First-principles data

Calculations on an added Ag atom in a-As2Se3 (charge state -1, averaged over the lowest-energy site in each cell) with r2SCAN (remark: a learned potential made the glass; the guest binds to a flaw of the glass in some cells) yield a Bader charge of Ag of 0.32 e and a net spin moment of 0 μB.
Calculations on substitutional Ag on the Ta site in amorphous Ru37Ta37N26 (site-averaged) with r2SCAN (remark: a learned potential made the glass) yield a Bader charge of Ag of 0.01 e, a Bader volume of Ag of 16.9 Å³, a magnetic moment of Ag of 0.0 μB and a distance from Ag to its nearest atom of 2.29 Å.
Calculations on one Ag atom on a perfect, vacancy-free 1T-SnS2 ML sheet (freestanding) (at its adsorption site) with r2SCAN+rVV10 yield a Bader charge of Ag of 0.52 e and a shortest Ag-S distance of 2.55 Å.
With r2SCAN+rVV10, we obtain for Ag single atom + V_Se(top) in free-standing 1T-HfSe2 monolayer (adatom binding site reached from the lower side) a Bader charge of Ag of 0.45 e, a shortest Ag-Se distance of 2.66 Å and a shortest Ag-Hf distance of 2.96 Å.
Calculations on Ag on Al's site at the intrinsic stacking fault on (111) in Al (aluminium) [Fm-3m] with r2SCAN (VASP) yield a Bader charge of Ag (on the site nearest the fault plane) of -1.2 e, a shortest Ag-Al distance (on the site nearest the fault plane) of 2.807 Å, a displacement of Ag off its site (on the site nearest the fault plane) of 0.05 Å, a Bader charge of Ag (far from the fault) of -1.2 e, a shortest Ag-Al distance (far from the fault) of 2.829 Å and a displacement of Ag off its site (far from the fault) of 0.00 Å.
With r2SCAN, we obtain for vacancy-mediated migration of silver in TaC (tantalum(IV) carbide) [Fm-3m] (replacing carbon, with a carbon-site vacancy as its partner) a Bader charge of Ag (at the transition state) of -0.70 e, a magnetic moment of Ag (at the transition state) of 0.0 μB, a relaxation volume (at the transition state) of 18.4 Å³, a shortest Ag-C distance (at the transition state) of 2.11 Å and a shortest Ag-Ta distance (at the transition state) of 2.47 Å.
With r2SCAN, we obtain for vacancy-mediated migration of silver in CoSi2 (cobalt disilicide) [Fm-3m] (replacing silicon, with a silicon-site vacancy as its partner) (remark: a structure wasn't relaxed in its final electronic state) a Bader charge of Ag (in the lowest state) of -0.08 e, a magnetic moment of Ag (in the lowest state) of 0.0 μB, a relaxation volume (in the lowest state) of -4.0 Å³, a shortest Ag-Co distance (in the lowest state) of 2.57 Å and a shortest Ag-Si distance (in the lowest state) of 2.58 Å.
With r2SCAN, we obtain for Ag migration by the interstitial mechanism in WSi2 [I4/mmm] a Bader charge of Ag (in the lowest state) of -1.96 e, a magnetic moment of Ag (in the lowest state) of 0.0 μB, a relaxation volume (in the lowest state) of 26.5 Å³, a shortest Ag-Si distance (in the lowest state) of 2.21 Å and a shortest Ag-W distance (in the lowest state) of 2.65 Å.
Calculations on free-standing pristine h-BN monolayer with one Ag adatom (at its adsorption site) with r2SCAN+rVV10 yield a Bader charge of Ag of 0.00 e, a Hirshfeld moment of Ag of 0.84 μB, a net spin moment of 1 μB, a shortest Ag-N distance of 2.73 Å and a shortest Ag-B distance of 3.07 Å.
Calculations on silver diffusing interstitially in ZrN (zirconium(III) nitride) [Fm-3m] with r2SCAN yield a Bader charge of Ag (in the lowest state) of -0.98 e, a magnetic moment of Ag (in the lowest state) of 0.0 μB, a relaxation volume (in the lowest state) of 26.9 Å³, a shortest Ag-N distance (in the lowest state) of 2.05 Å and a shortest Ag-Zr distance (in the lowest state) of 2.48 Å.
With r2SCAN, we obtain for Ag on Zn's site at the prismatic stacking fault on (11-20) in ZnO [P63mc] (with a shift of 1/2[1-101], charge -1) a Bader charge of Ag (on the site nearest the fault plane) of 0.55 e, a distance from Ag to its nearest atom (on the site nearest the fault plane) of 2.156 Å, a Bader charge of Ag (far from the fault) of 0.55 e and a distance from Ag to its nearest atom (far from the fault) of 2.287 Å.
Calculations on vacancy-mediated migration of silver in TiN (titanium(III) nitride) [Fm-3m] (replacing nitrogen, with a nitrogen-site vacancy as its partner) with r2SCAN yield a Bader charge of Ag (at the transition state) of -0.92 e, a magnetic moment of Ag (at the transition state) of 0.0 μB, a relaxation volume (at the transition state) of 21.3 Å³, a shortest Ag-Ti distance (at the transition state) of 2.35 Å and a shortest Ag-N distance (at the transition state) of 2.92 Å.
Calculations on single Ag atom on freestanding 1H-phase WS2 monolayer with both S atoms removed from each of two neighbouring columns (at its adsorption site) with r2SCAN+rVV10 yield a Bader charge of Ag of 0.13 e, a Hirshfeld moment of Ag of 0.02 μB, a net spin moment of 1 μB and a shortest Ag-W distance of 2.79 Å.
Calculations on an extra Ag atom in amorphous Ti42C17N41 (relaxed from the largest voids, mean over sites) with r2SCAN (remark: a learned potential made the glass) yield a Bader charge of Ag (at the easiest hop's saddle) of 0.37 e, a Bader volume of Ag (at the easiest hop's saddle) of 17.5 Å³, a magnetic moment of Ag (at the easiest hop's saddle) of 0.0 μB and a distance from Ag to its nearest atom (at the easiest hop's saddle) of 2.15 Å.
With r2SCAN+rVV10, we obtain for one Ag atom on a perfect, vacancy-free 1T-HfS2 ML sheet (freestanding) (at its adsorption site) a Bader charge of Ag of 0.55 e, a shortest Ag-S distance of 2.55 Å and a shortest Ag-Hf distance of 3.05 Å.
Calculations on vacancy-mediated migration of silver in Nb2N (niobium subnitride) [P-31m] (replacing niobium, with a niobium-site vacancy as its partner) with r2SCAN yield a Bader charge of Ag (in the lowest state) of -0.18 e, a magnetic moment of Ag (in the lowest state) of 0.0 μB, a relaxation volume (in the lowest state) of -2.6 Å³, a shortest Ag-N distance (in the lowest state) of 2.33 Å and a shortest Ag-Nb distance (in the lowest state) of 2.83 Å.
With r2SCAN+rVV10, we obtain for one Ag atom on free-standing monolayer 1H-WSe2 with two neighbouring empty Se columns (where it lands) a Bader charge of Ag of 0.08 e, a Hirshfeld moment of Ag of 0.03 μB, a net spin moment of 1 μB and a shortest Ag-W distance of 2.77 Å.
Calculations on one Ag atom on free-standing monolayer 1H-MoS2 with one S vacancy in the upper face, at 6% biaxial tension (where it lands from below) with r2SCAN+rVV10 yield a Bader charge of Ag of 0.54 e, a Hirshfeld moment of Ag of 0.02 μB, a net spin moment of 1 μB, a shortest Ag-S distance of 2.55 Å and a shortest Ag-Mo distance of 3.00 Å.
With r2SCAN, we obtain for Ag migration by the vacancy mechanism in NiSi [Pnma] (on Si's site, paired with a vacancy of Si, axes b < a < c) a Bader charge of Ag (at the transition state) of -0.10 e, a magnetic moment of Ag (at the transition state) of 0.0 μB, a relaxation volume (at the transition state) of 4.5 Å³, a shortest Ag-Ni distance (at the transition state) of 2.45 Å and a shortest Ag-Si distance (at the transition state) of 2.51 Å.